{"formula": "NiTi", "sg": "P21/m", "case": "(001) facet, 13.9 Å film", "xc": "WC", "density of states within about 0.2 eV of the Fermi level [states/eV per atom]": 0.797}
{"formula": "LaYGeSe", "sg": "R3m", "case": "(11-20) facet, 6.3 Å film", "xc": "HSE06", "density of states within about 0.2 eV of the Fermi level [states/eV per atom]": 0.654}
{"formula": "MgZr2Pt", "sg": "P4mm", "case": "(110) surface, 4.7 Å film", "xc": "HSE06", "density of states within about 0.2 eV of the Fermi level [states/eV per atom]": 0.773}
{"formula": "VPt4", "sg": "I4/m", "xc": "PBEsol", "density of states within about 0.2 eV of the Fermi level [states/eV per atom]": 1.211}
{"formula": "Ag8Cu", "case": "(001) slab, about 11 Å thick ({311} on the underlying cubic axes), with Zn for the outermost Ag", "xc": "AM05", "density of states within about 0.2 eV of the Fermi level [states/eV per atom]": 0.341}
{"formula": "Sc4Ru2PdGa", "sg": "R-3m", "case": "(11-20) facet, 9.1 Å film", "xc": "WC", "density of states within about 0.2 eV of the Fermi level [states/eV per atom]": 0.687}
{"formula": "WIrCo2", "sg": "Cmcm", "case": "(110) surface, 9.1 Å film", "xc": "r²SCAN", "density of states within about 0.2 eV of the Fermi level [states/eV per atom]": 0.660, "spin polarisation near the Fermi level [%]": -9.95, "largest spin moment on one atom [μB]": 1.527}
{"formula": "Co4ZnGa3", "sg": "R-3m", "case": "(10-10) facet, 3.5 Å film", "xc": "PBEsol", "density of states within about 0.2 eV of the Fermi level [states/eV per atom]": 0.998, "spin polarisation near the Fermi level [%]": -44.04, "largest spin moment on one atom [μB]": 1.640}
{"formula": "Sr2Ni3", "sg": "P-3m1", "case": "(10-10) facet, 14.0 Å film", "xc": "HSE06", "density of states within about 0.2 eV of the Fermi level [states/eV per atom]": 0.598}
{"formula": "Sr3Al2Sn2", "sg": "Immm", "case": "(100) surface, 11.1 Å film", "xc": "r²SCAN", "density of states within about 0.2 eV of the Fermi level [states/eV per atom]": 0.749}
{"formula": "Sr2PdZn", "sg": "R3m", "case": "(11-20) surface, 4.4 Å film", "xc": "LDA", "density of states within about 0.2 eV of the Fermi level [states/eV per atom]": 0.364}
{"formula": "FeCo5Ni2", "sg": "I4/mmm", "xc": "r²SCAN", "density of states within about 0.2 eV of the Fermi level [states/eV per atom]": 0.940, "spin polarisation near the Fermi level [%]": -71.68, "largest spin moment on one atom [μB]": 2.900}
{"formula": "Pd3Au2Al", "sg": "Cmmm", "case": "(010) facet, 18.6 Å film", "xc": "LDA", "density of states within about 0.2 eV of the Fermi level [states/eV per atom]": 0.299}
{"formula": "Co3NiCu2", "sg": "P-6m2", "case": "(11-20) facet, 4.9 Å film", "xc": "HSE06", "remark": "doubtful: the cells may be in different spin or electronic states, so their differences needn't come from the stated change", "density of states within about 0.2 eV of the Fermi level [states/eV per atom]": 0.279, "spin polarisation near the Fermi level [%]": 12.31}
{"formula": "Heusler ScPd2Al", "case": "(110) facet, 4.5 Å film", "xc": "vdW-DF-cx", "density of states within about 0.2 eV of the Fermi level [states/eV per atom]": 0.563}
{"formula": "SrZn2", "sg": "P63/mmc", "case": "(10-10) surface, 15.0 Å film", "xc": "HSE12s", "density of states within about 0.2 eV of the Fermi level [states/eV per atom]": 0.472}
{"formula": "RuIr5", "sg": "Cmmm", "xc": "PBEsol", "density of states within about 0.2 eV of the Fermi level [states/eV per atom]": 0.858}
{"formula": "Sc3PtNi2", "sg": "P4/mmm", "case": "(110) surface, 9.0 Å film", "xc": "HISS", "density of states within about 0.2 eV of the Fermi level [states/eV per atom]": 0.394}
{"formula": "Ta2AgF12", "sg": "P-1", "case": "2D sheet, 2 layers", "xc": "HSE12s", "density of states within about 0.2 eV of the Fermi level [states/eV per atom]": 0.375}
{"formula": "Ba2IrNiZn6", "sg": "R-3m", "case": "(11-20) surface, 13.2 Å film", "xc": "optB88-vdW", "density of states within about 0.2 eV of the Fermi level [states/eV per atom]": 0.407}
{"formula": "RhNiAl2", "sg": "Fm-3m", "xc": "HSE03+SOC", "density of states within about 0.2 eV of the Fermi level [states/eV per atom]": 0.489, "mean Fermi velocity [10⁵ m/s]": 6.045}
{"formula": "SrAg2Zn", "sg": "R3m", "case": "(11-20) surface, 4.5 Å film", "xc": "rev-vdW-DF2", "density of states within about 0.2 eV of the Fermi level [states/eV per atom]": 0.347}
{"formula": "LaAlSi2", "sg": "P-3m1", "case": "(11-20) facet, 8.3 Å film", "xc": "BEEF-vdW", "density of states within about 0.2 eV of the Fermi level [states/eV per atom]": 0.415}
{"formula": "Ir2PdGa3", "sg": "P4/mmm", "case": "(110) facet, 4.1 Å film", "xc": "r²SCAN", "density of states within about 0.2 eV of the Fermi level [states/eV per atom]": 0.813}
{"formula": "Zr2FeSi2", "sg": "P4/mbm", "xc": "optB88-vdW", "density of states within about 0.2 eV of the Fermi level [states/eV per atom]": 0.557}
{"formula": "MnFe2Ni3", "sg": "Amm2", "xc": "r²SCAN", "density of states within about 0.2 eV of the Fermi level [states/eV per atom]": 0.674, "spin polarisation near the Fermi level [%]": -49.45, "largest spin moment on one atom [μB]": 3.338}
{"formula": "MgSnP", "sg": "P4/nmm", "case": "(100) facet, 17.5 Å film", "xc": "v2-sregTM", "density of states within about 0.2 eV of the Fermi level [states/eV per atom]": 0.210}
{"formula": "Fe5Ir", "sg": "Cmmm", "case": "(100) surface, 4.0 Å film", "xc": "HISS", "density of states within about 0.2 eV of the Fermi level [states/eV per atom]": 0.295, "spin polarisation near the Fermi level [%]": -0.05, "largest spin moment on one atom [μB]": 3.285}
{"formula": "Heusler YCu2In", "case": "(110) facet, 9.2 Å film", "xc": "LDA", "remark": "doubtful: the cells may differ in a second way, such as a distortion that only some of them made, so their differences needn't come from the stated change", "density of states within about 0.2 eV of the Fermi level [states/eV per atom]": 0.615}
{"formula": "Sn3Se4", "sg": "R-3m", "case": "2D sheet, 1 layer", "xc": "HSE12s", "remark": "doubtful", "density of states within about 0.2 eV of the Fermi level [states/eV per atom]": 0.366}
{"formula": "Co2NiSi3", "sg": "P-3m1", "case": "(11-20) facet, 7.8 Å film", "xc": "LDA", "density of states within about 0.2 eV of the Fermi level [states/eV per atom]": 0.668}
{"formula": "Nb5W3", "sg": "P4/mmm", "case": "(110) facet, 11.4 Å film", "xc": "r²SCAN", "density of states within about 0.2 eV of the Fermi level [states/eV per atom]": 0.899}